Computed values

We ran RPBE//rev-vdW-DF2 on SiICH3(ads) on PtSi(011) (b < a < c setting) with outermost Si layer (remark: the same calculation in rev-vdW-DF2 missed its lab check) and found that its formation energy (against CH4(g), SiH4(g), HI(g) and H2(g)) is -0.52 eV.
When the molecular N2 interstitial defect in amorphous InZnO (In/Zn = 1/3) (site beside a cavity, molecular N2 when q = 0, no metal–N bond at either end, n-type limit with E_F at the CBM, vs. N2 gas) is calculated with HSE06 (remark: a learned potential made the glass; not checked against measurements; without dispersion; one site in one model), the formation energy (charge 0) is 1.72 eV.